Computed values

| Compound | System | Theory | Remark | Potential energy relative to the slab at rest and the projectile at infinity [eV] |
|---|---|---|---|---|
| clean Cu(111) | one impact of a neutral 25 eV H atom, incident along the normal, aimed at a point 0.1 Å from the highest Cu atom, on a line that passes 0.10 Å from Cu at the top and 1.36 Å from Cu 2.1 Å below the top, slab at 0 K, at the moment of the greatest force on the projectile | r2SCAN+rVV10 on r2SCAN geometries | not checked against measurements; the pseudopotentials make the closest collision's repulsion too high; one trajectory, not a mean; leaves out the loss to the electrons, which may be larger | 24.28 |
| clean W(110) | one impact of a neutral 25 eV Ar atom, incident along the normal, aimed at a point 0.1 Å from the highest W atom, on a line that passes 0.10 Å from W at the top and 1.48 Å from W 2.1 Å below the top, slab at 0 K, at the moment of the greatest force on the projectile | RPBE on r2SCAN geometries | not checked against measurements; one trajectory, not a mean | 22.09 |